Crystal  System  Theory  Zn–N interatomic distance for the new bond in the product structure [angstrom]  H–O interatomic distance for the new bond in the product structure [angstrom]
α-cristobalite SiO2(101) with 4.9 single silanols per nm²  reaction O-ZnMe* + NH3 → O-Zn(NH2)* + CH4 (co-reactant's ligand exchange; following O-H* + ZnMe2 → O-ZnMe* + CH4; the grafted Zn is bonded to one O of the surface), 1.63 nm² cell  r²SCAN+rVV10  1.83  0.97